Computed values

## diamond (C), beryllium–vacancy pair (Be_C–V_C), charge +1, spin 1/2, about Cs symmetry, nucleus: C with 4 C at 1.54 to 1.57 Å, 2.44 Å from the atom with the most spin
PBEsol on HSE06 geometries results
remark: may not be the lowest state of this charge
isotropic HFCC for ¹³C: 8.27 MHz
anisotropic ¹³C HFC A_aniso (A∥ = A_iso + 2A_aniso): 2.41 MHz
atomic spin population (Voronoi partitioning): 0.018 electrons

## 4H-SiC, defect pair of gallium at the silicon position and titanium at the silicon position (Ga_Si–Ti_Si), 4H polytype, charge 0, spin 1/2, on the hexagonal site of Si and the quasi-cubic site of Si, about Cs symmetry, nucleus: C with 4 Si at 1.89 to 1.90 Å, 3.0 Å from the atom with the most spin, mean of 2 alike
PBEsol on HSE06 geometries results
remark: probably depends on the cell's size
isotropic HFCC for ¹³C: 4.05 MHz
anisotropic ¹³C HFC A_aniso (A∥ = A_iso + 2A_aniso): 6.33 MHz
atomic spin population (Voronoi partitioning): 0.058 electrons